First-principles data

Calculations on Ga2HfBr4Cl2 (C2/m) with r2SCAN+rVV10 yield an enthalpy of formation of -1.26 eV/atom. Calculations on SrCuNiF6 (C2) with r2SCAN+U yield an enthalpy of formation of -2.77 eV/atom. With DFT (r2SCAN), we obtain for Mg2Ni2RuZn5 (P4/mbm) an enthalpy of formation of -0.19 eV/atom. With DFT (r2SCAN), we obtain for MoGa12 (Im-3m) an enthalpy of formation of -0.04 eV/atom. Calculations on Ag3Rh(PO4)2 (C2/m) with DFT (r2SCAN) yield an enthalpy of formation of -1.44 eV/atom. With r2SCAN+rVV10, we obtain for Rb8O3F2 (C2/m) an enthalpy of formation of -1.60 eV/atom. Calculations on Ba5GaAl5 (P-6m2) with DFT (r2SCAN) yield an enthalpy of formation of -0.31 eV/atom. With DFT (r2SCAN), we obtain for CrFe2Rh (Pmm2) an enthalpy of formation of 0.02 eV/atom.